Q: What does r2SCAN+rVV10 give for a freestanding (101)-oriented tetragonal HfO2 (P42/nmc) thin film with a thickness of 8 cation layers (bare slab, Miller indices for a 3.6 × 3.6 × 5.2 Å cell) (remark: not checked against measurements)?
A: The mean bond length of surface oxygen with 3 cation neighbours is 2.22 Å, the average Bader charge on surface O atoms bonded to 3 cations is -1.34 e, the mean bond length of surface oxygen with 4 cation neighbours is 2.19 Å and the average Bader charge on surface O atoms bonded to 4 cations is -1.33 e.

Task: estimate the r2SCAN+rVV10 result for a free-standing (01-11) film of 6 cation layers cut from hexagonal (P-3m1) La2O3 (hkl for a 3.9 × 3.9 × 6.1 Å cell, adsorbate-free, in-plane cell optimized, areas quoted as cleaved) (remark: not checked against measurements).
Answer: mean bond length of surface oxygen with 3 cation neighbours 2.34 Å, average Bader charge on surface O atoms bonded to 3 cations -1.36 e, mean bond length of surface oxygen with 4 cation neighbours 2.35 Å, average Bader charge on surface O atoms bonded to 4 cations -1.34 e, mean bond length of surface oxygen with 5 cation neighbours 2.68 Å and average Bader charge on surface O atoms bonded to 5 cations -1.44 e

Task: estimate the r2SCAN+rVV10 result for a (100)-cut slab of θ-Al2O3 (C2/m) with 6 cationic layers and vacuum on both sides (hkl for a 11.8 × 2.9 × 5.6 Å cell, ε_biax = -2%, bare) (remark: not checked against measurements).
Answer: mean bond length of surface oxygen with 3 cation neighbours 1.85 Å and average Bader charge on surface O atoms bonded to 3 cations -1.66 e

Task: estimate the r2SCAN+rVV10 result for a freestanding (101)-oriented tetragonal Hf0.5Zr0.5O2 (P42/nmc) thin film with a thickness of 2 cation layers (indexed on a 3.6 × 3.6 × 5.2 Å cell, Hf and Zr in alternate planes, in-plane lattice relaxed, with areas as cut, bare) (remark: not checked against measurements; the film left that phase as it relaxed, and what it became depends on the search).
Answer: mean bond length of surface oxygen with 3 cation neighbours 2.15 Å, average Bader charge on surface O atoms bonded to 3 cations -1.34 e, mean bond length of surface oxygen with 4 cation neighbours 2.15 Å and average Bader charge on surface O atoms bonded to 4 cations -1.34 e

Task: estimate the r2SCAN+rVV10 result for a free-standing TiO2(110) thin film (rutile, P42/mnm, 4 cation layers) ((2×1) cell, 2 HF(ads)/38 Å² on each side) (remark: not checked against measurements).
Answer: mean bond length of surface oxygen with 3 cation neighbours 1.96 Å, average Bader charge on surface O atoms bonded to 3 cations -1.19 e, average bond length d_avg between surface H2O and its 1 coordinating cation 2.18 Å and mean Bader charge qB of surface H2O ligands bound to 1 metal centre 0.07 e

Task: estimate the r2SCAN+rVV10 result for an unsupported (001) nanosheet comprising 8 cationic layers of orthorhombic Pca21-ZrO2 (polar c axis, 2 H2O adsorbed on each surface per 27 Å² cell, surfaces labeled by the as-cut polarization) (remark: not checked against measurements; the film left that phase as it relaxed, and what it became depends on the search).
Answer: avg. O bond length (O CN = 3, positive polar face) 2.10 Å, average Bader charge of 3-fold coordinated O on the positive polar surface -1.31 e, average cation–OH bond length for 2-fold coordinated OH on the positive polar surface 2.21 Å and average Bader charge of OH coordinated to 2 cations on the positively polarized surface -0.70 e

Q: What does r2SCAN+rVV10 give for a free-standing (110) film of 10 cation layers cut from zinc blende (F-43m) AlN (2×2 slab with H2O adsorbed on both sides, 3 per 54 Å² on each, indexed to a 4.4 × 4.4 × 4.4 Å cell) (remark: not checked against measurements)?
A: The mean bond length of surface oxygen with 3 cation neighbours is 1.81 Å and the average Bader charge on surface O atoms bonded to 3 cations is -1.69 e.